Simulation summary

Task: estimate the rev-vdW-DF2 result for Nb in place of one Ni atom 0.7 Å below the Ni-terminated δ-Ni2Si(100) surface (axes b < a < c) (remark: this method missed its lab check on pure metals; a host atom moved far off its site; reference state: a whole plane shifted sideways, so it may depend on the slab's size).
Answer: ΔE_seg (this site minus the equivalent site at 3.8 Å depth) 0.13 eV

Task: estimate the HSE06-D3(BJ)//r²SCAN+rVV10 result for the reaction N-H* + N-Zr(NMe2)3* → (N)2Zr(NMe2)2* + HNMe2 (later ligand exchange; following N-H* + Zr(NMe2)4 → N-Zr(NMe2)3* + HNMe2; the grafted Zr is bonded to one NH and one NH2 of the surface) on β-Si3N4(0001) with 6.0 NH2 and 6.0 NH per nm² (1.50 nm² cell) (remark: r2SCAN+rVV10 missed its lab check on barriers; may be largely strain).
Answer: activation energy Ea 0.70 eV, activation barrier for the reverse reaction, starting from the adsorbed products 0.69 eV and overall activation energy (maximum energy increase from any state to any later state, including desorption) 0.70 eV

Q: What does transition-state theory on PBEsol give for a single Ir adatom at a B step (with a triangular microfacet) of Pd(111) (remark: the same calculation in r2SCAN+rVV10 missed its lab check on barriers; the adatom is metastable, as it's lower once it enters or rearranges the surface; the prefactor is assumed, and may be tenfold off; only a scale, as the barrier is under 3 kT)?
A: The exchange rate per path for step descent at 25 °C is 9.5e+11 s⁻¹, the exchange rate per path for step descent at 100 °C is 1.1e+12 s⁻¹, the exchange rate per path for step descent at 250 °C is 1.3e+12 s⁻¹ and the exchange rate per path for step descent at 400 °C is 1.5e+12 s⁻¹.

Q: What does PBE0-D3(BJ) on r²SCAN+rVV10 geometries give for the reaction In-O + HBr → In-Br + H-O of one molecule with one In-O bond in InGaZnO₄ with an amorphous structure (at one 2.19 Å bond picked for a low transition state, with the attacked In bonded to 6 O, and the leaving O to 1 Zn and 3 In at angles of 93°, 98° and 128° to the bond) (remark: a learned potential made the glass; the molecule falls apart with no barrier; the attacked bond doesn't fully break)?
A: The theoretical Eg(Γ) of the product cell is 3.21 eV.